Calculated properties

r2SCAN+rVV10 gives one CO2 molecule in low-density a-SiO<sub>2</sub> (at one cell's bottleneck, in a ring of 9 Si and 9 O atoms, centred 2.34 Å from the nearest atom of the undisturbed glass, closest contact C to O 2.56 Å, at the transition state) (remark: the glass is a bond-switching model) a 7th highest harmonic frequency from the guest-only partial Hessian of 100 cm⁻¹ and a 8th highest harmonic frequency from the guest-only partial Hessian of 80 cm⁻¹.
r2SCAN+rVV10 predicts that the reaction PH3(g) + CH3* → PH2* + CH4(g) (exchange with a surface group; the molecule's H atom bonds to the surface group's C atom, and the rest of the molecule stays on the surface) at a surface Ga atom on otherwise adsorbate-free GaAs(110) surface (a neighbouring As bears H, 1.35 nm² cell) has a ZPE shift of the forward reaction barrier, from the adsorbed state of -0.09 eV, a ZPE correction to the transition state energy, referenced to the separated reactants of -0.01 eV, a zero-point correction to E<sub>ads</sub> before reaction of 0.07 eV and a ΔE<sub>ZPE</sub> of the overall reaction, from separated reactants to separated products of 0.06 eV.